Simulation summary

DFT (r2SCAN) gives LaAu4GaAl8 (I4/mmm) an electronic density of states at the Fermi level N(E_F) of 0.27 per eV per atom.
DFT (r2SCAN) predicts that U₂Mn₃Si₅ (P4/mnc, no. 128) has an electronic density of states at the Fermi level N(E_F) of 0.74 per eV per atom.
DFT (r2SCAN) predicts that LaSc₄In₅ (P4/mmm, no. 123) has an electronic density of states at the Fermi level N(E_F) of 0.55 per eV per atom.
DFT (r2SCAN) gives SrAu₉Al₃ (C2/m, no. 12) an electronic density of states at the Fermi level N(E_F) of 0.30 per eV per atom.
DFT (r2SCAN) predicts that Y₃IrSn₂ (Pnma, no. 62) has an electronic density of states at the Fermi level N(E_F) of 0.43 per eV per atom.
DFT (r2SCAN) gives HfRh₅Ga₄ (P4/mmm, no. 123) an electronic density of states at the Fermi level N(E_F) of 0.28 per eV per atom.
DFT (r2SCAN) predicts that GdCo₂B₂C (I4/mmm, no. 139) has an electronic density of states at the Fermi level N(E_F) of 0.37 per eV per atom.
DFT (r2SCAN) gives La₂Co₃Ge (R-3m, no. 166) an electronic density of states at the Fermi level N(E_F) of 0.60 per eV per atom.
DFT (r2SCAN) predicts that UMn₅P₃ (Pnma, no. 62) has an electronic density of states at the Fermi level N(E_F) of 0.49 per eV per atom.
DFT (r2SCAN) predicts that Sc₃Mg₂Co (Cmmm, no. 65) has an electronic density of states at the Fermi level N(E_F) of 1.02 per eV per atom.
DFT (r2SCAN) predicts that MnV₂Te₄ (C2/m, no. 12) has an electronic density of states at the Fermi level N(E_F) of 0.27 per eV per atom.
r2SCAN+rVV10 predicts that NaCl-type SnSe has an electronic density of states at the Fermi level N(E_F) of 0.013 per eV per atom.